Computed values

formula; symmetry; system; functional; remark; result
ScSb3Te6; R-3m; Sc vacancy; r2SCAN+rVV10 with HSE06 band edges; -; "0–0 transition energy for hole capture starting from charge state 0 0.64 eV; lattice relaxation energy for hole capture by the 0 charge state 0.26 eV; average phonon energy ⟨ħω⟩ for hole trapping at a defect of charge 0 10 meV; lower-bound estimate of the Huang–Rhys parameter S for hole trapping in charge state 0 24.5; classical barrier for nonradiative hole capture in charge state 0 0.15 eV; luminescence band maximum for radiative capture of a hole by the defect with charge 0 0.39 eV"
cubic Al2ZnS4; No. 227; Mg_Al center, under the most favorable growth conditions for the defect; r2SCAN with HSE06 band edges; further charges may be stable; defect formation enthalpy with the Fermi energy at midgap 0.24 eV
tetragonal SrLi2GeS4; No. 121; H_i center; HSE06; -; "(-1/+1) thermodynamic transition level above the valence band edge 2.20 eV; (-1/+1) thermodynamic transition level below the conduction band edge 1.04 eV"
M'-type TaYO4; -; Ta_Y center; r2SCAN with HSE06 band edges; -; photoluminescence linewidth at 300 K for recombination of a valence-band hole with the defect in charge state +1 0.62 eV
AgP15; P-1; S on P's site, site 2i at 0.37 0.55 0.63; HSE06; further charges may be stable; "(-1/+1) thermodynamic transition level above the valence band edge 1.33 eV; (-1/+1) thermodynamic transition level below the conduction band edge 0.32 eV"
alpha-AlLiSi2O6; -; N_O center, 8f (0.11, 0.42, 0.14); DD-RSH-CAM; -; "(-1/0) thermodynamic transition level above the valence band edge 4.54 eV; (-1/0) thermodynamic transition level below the conduction band edge 5.43 eV"
InGaS3; Cmc21; interstitial H, in the growth that favours it most; r2SCAN+rVV10 with HSE06 band edges; -; "defect formation energy ΔHD,q (q = +1, EF = EV) -0.55 eV; defect formation energy ΔHD,q (q = -1, EF = EV) 4.29 eV"
SrSb2F12; P-1; O on F's site, site 2i at 0.44 0.79 0.09; r2SCAN+rVV10 with HSE06 band edges; -; "0–0 transition energy for hole capture starting from charge state -1 4.17 eV; lattice relaxation energy for hole capture by the -1 charge state 1.80 eV; average phonon energy ⟨ħω⟩ for hole trapping at a defect of charge -1 43 meV; lower-bound estimate of the Huang–Rhys parameter S for hole trapping in charge state -1 41.7; classical barrier for nonradiative hole capture in charge state -1 0.78 eV; luminescence band maximum for radiative capture of a hole by the defect with charge -1 2.36 eV"
Sc0.25In0.75NbO4; P2/c; random alloy; HSE06; -; "calculated band gap with SOC 4.88 eV; calculated lowest direct bandgap 5.02 eV; calculated band-gap bowing 0.62 eV"
tetragonal Sc3Ba4O10; No. 139; (001) surface, terminated by O over Ba; r2SCAN; -; surface energy 0.50 J/m2
monoclinic Sr5Ge2N6; No. 15; Ge_N center, 8f (0.22, 0.07, 0.44); r2SCAN with HSE06 band edges; further charges may be stable; "unpaired-electron count n_unp at a net charge of +3 0.00; unpaired-electron count n_unp at a net charge of 0 1; unpaired-electron count n_unp at a net charge of -1 0.00"
Zr5Te6; P-3m1; (11-20) surface, ending in Zr over 2 Zr and, on the other side, ending in Zr3Te6 over Zr; r2SCAN+rVV10; -; "averaged surface energy E_surf 1.01 J/m2; isotropic part of the mean tensile surface stress 0.4 N/m"